Simulation summary

ωB97X-D3(BJ) predicts that the gas-phase abstraction Rh(Me-amd)(CO)2 + Cl → Rh(CH3NC(CH2)NCH3)(CO)2 + HCl (Me-amd: N,N'-dimethylacetamidinate) has a Hirshfeld charge of Rh in the first product of 0.22 e, a newly formed Cl–H bond distance in product 2 of 1.28 angstrom, a Cl–H Mayer bond order in the second product (new bond) of 0.99 and a net charge on Cl in the second product from Hirshfeld population analysis of -0.13 e.